LiBeSnPN4 [I-4, tetragonal], H in an interstitial position / DFT (r2SCAN) / binding energy of one added H atom -2.13 eV / volume that one added H atom takes up 8.0 Å³ / change of the cell's net moment with one H atom added 1 μB
CaNi [R-3m, rhombohedral], H in an interstitial position / DFT (r2SCAN) (remark: in a cell of 12 atoms) / binding energy of one added H atom 0.55 eV / volume that one added H atom takes up -11.2 Å³
La2InAlO6 [P21/c], interstitial H / DFT (r2SCAN) / binding energy of one added H atom -3.07 eV / volume that one added H atom takes up 3.5 Å³
Co5Si [P6_3/mmc, hexagonal], H in an interstitial position / DFT (r2SCAN) / binding energy of one added H atom -0.09 eV / volume that one added H atom takes up 1.8 Å³ / change of the cell's net moment with one H atom added -0.40 μB / net moment lost on adding one H atom 0.40 μB